First-principles data

cubic Mn<sub>3</sub>InC in Pm-3m, at the lattice parameters of Ti<sub>3</sub>InC by MS2 → density of states within about 0.2 eV of the Fermi level 0.519 states/eV per atom, spin polarisation near the Fermi level -40.25 %, largest spin moment on one atom 3.370 μB
orthorhombic Al<sub>3</sub>PAsSb in Imm2 by SevenNet-0 (machine-learned potential) → shear modulus (Hill average) 26.80 GPa, Young's modulus (Hill average) 70.92 GPa
SbAl2P3 in P3m1 by PBEsol → volume 23 Å³ per atom
hexagonal CoSb<sub>6</sub>S<sub>2</sub> in P-62m by LDA (remark: without LO-TO splitting) → top optical phonon 192 cm⁻¹